{"compound": "Al2PAs", "space_group": "R3m", "system": "(11-20) surface, 9.9 Å film", "method": "revPBE", "electron affinity [eV]": 4.5}
{"compound": "AgCl", "system": "(001) slab, ca. 11 Å thick, outermost silver exchanged for sodium", "method": "SCAN", "electron affinity [eV]": 2.7}
{"compound": "beta-GaAlO3", "space_group": "C2/m", "system": "(100) surface, 5.9 Å film", "method": "PBE0@PBE", "electron affinity [eV]": 3.1}
{"compound": "Cd3SSe2 (100)", "space_group": "Imm2", "system": "8.6 Å thin film", "method": "PBEsol", "electron affinity [eV]": 4.4}